DFT results

GaSe doped to 10^17.8 cm⁻³ with cadmium and grown at 860 °C with the anion chemical potential a fraction 1 of the way from the anion-poor to the anion-rich limit by VASP (PBEsol with hybrid band edges) => log10 of the free hole concentration p in cm⁻³ 16.53, log10 of the compensating charge concentration in cm⁻³ 17.19, log₁₀ solid solubility (cm⁻³) 17.80, dopant supersaturation 0.000921 eV
GaAs grown in a hydrogen ambient (10^−1 bar, 600 °C, anion share 0.5) with Be at a doping level of 10^15.4 cm⁻³ and given a post-growth anneal at 450 °C by our DFT code (r2SCAN) => log10 of the free hole concentration p in cm⁻³ 15.40, dopant supersaturation -1.45 eV
MoS₂ doped to 10^19.8 cm⁻³ with niobium and grown at 1100 °C with the anion chemical potential a fraction 0.95 of the way from the anion-poor to the anion-rich limit by our DFT code (r2SCAN) => log10 of the free hole concentration p in cm⁻³ 19.80, acceptor ionization energy EA 0.0980 eV, log₁₀ solid solubility (cm⁻³) 20.81, dopant supersaturation -0.640 eV
4H-SiC, doped with 10^18.1 cm⁻³ Al, grown at 2100 °C with anion share 1 and 10^−4 bar of hydrogen, annealed at 1950 °C by our DFT code (r2SCAN) (remark: hydrogen from H2 or its compound with the anion, whichever gives it the lower chemical potential) => log10 of the free hole concentration p in cm⁻³ 17.52, log10 of the compensating charge concentration in cm⁻³ 13.34, log₁₀ solid solubility (cm⁻³) 20.57, dopant supersaturation -1.84 eV